Compound & Case & Functional & Remark & O 1s binding energy shift without final-state effects, relative to the O average in the defect-free film [eV] & Initial-state O 1s core-level shift (CLS) from the same atom's binding energy in the pristine structure [eV] \\
\hline
amorphous In-Zn oxide (In:Zn = 1:3) & O atom (bonded to 1 In and 3 Zn; 3.36 Å from the defect) at an O vacancy holding two H (charge +2; as one H on metal and a hydroxyl; the missing O was bonded to 1 In and 3 Zn; nearest metals Zn at 1.9 Å, Zn at 1.9 Å, In at 2.4 Å, Zn at 2.5 Å and Zn at 3.0 Å) & DFT (r2SCAN) & not checked against measurements; a learned potential made the glass; without the cell's charged background, about 0.2 eV higher per unit of positive charge; with the core hole its sign may differ & 0.44 & 0.37 \\
amorphous InGaZnO4 of low density (5.53 g/cm³) & O atom (bonded to 2 In and 2 Ga; 2.98 Å from the defect) at interstitial H (charge +1; as a hydroxyl; nearest metals Ga at 2.4 Å, Ga at 2.5 Å, In at 2.7 Å, Ga at 2.8 Å and In at 3.5 Å) & DFT (r2SCAN) & not checked against measurements; a learned potential made the glass; without the cell's charged background, about 0.2 eV higher per unit of positive charge; with the core hole its sign may differ & 0.35 & 0.11 \\
amorphous oxide with a metal composition of In:Ga:Zn = 4:2:3 & O atom (bonded to 4 In; 3.94 Å from the defect) at interstitial H (charge -1; as a hydroxyl; nearest metals In at 2.6 Å, In at 2.7 Å, In at 2.8 Å, In at 2.8 Å and Zn at 3.1 Å) & DFT (r2SCAN) & not checked against measurements; a learned potential made the glass; it may ionize in a larger cell; metals trap two of the electrons, and in HSE06 such forms are almost never as stable as charge +1; includes a lasting rearrangement of the glass; without the cell's charged background, about 0.2 eV higher per unit of positive charge; with the core hole its sign may differ & -0.21 & -0.14 \\